Simulation summary

Calculations on gaseous MeN=CH2 (name: N-methylmethanimine) with binary-encounter-Bethe (BEB) theory on G0W0 levels//ωB97X-D3(BJ) (remark: not checked against measurements) yield a k_ion (Maxwellian electrons, k_BT = 2 eV) of 1.4e-16 m³/s, a k_ion (Maxwellian electrons, k_BT = 3 eV) of 1.3e-15 m³/s, a k_ion (Maxwellian electrons, k_BT = 5 eV) of 8.8e-15 m³/s and a k_ion (Maxwellian electrons, k_BT = 10 eV) of 4.9e-14 m³/s.
Calculations on RhSi (space group P213, no. 198) (B20 structure, in shear on (001) along [010], other stresses relaxed) with DFT (r2SCAN) (remark: this method missed its lab check) yield an ideal shear strength τ_max (first peak of true stress vs. strain) of 11.6 GPa and a ratio of ideal shear strength to shear modulus of 0.113.